formula & symmetry & case & functional & result \\
\hline
(100) CdBe$_{4}$Te$_{5}$ surface & I-4m2 & outermost layer CdBe$_{4}$Te$_{5}$, subsurface CdBe$_{4}$Te$_{5}$ & r2SCAN+rVV10 & surface formation energy 0.49 J/m2 \\
(100) spinel Ni$_{3}$O$_{4}$ surface & - & outermost layer Ni$_{2}$O$_{4}$, subsurface Ni & DFT-r2SCAN & workfunction 5.86 eV \\
(101) D022 VNi$_{3}$ surface & - & outermost layer Ni, subsurface Ni and V & DFT-r2SCAN & workfunction 4.57 eV \\
(110) TaSbO$_{4}$ surface & Pnna & outermost layer O, subsurface O, O, Ta and O & DFT-r2SCAN & surface formation energy 0.82 J/m2 \\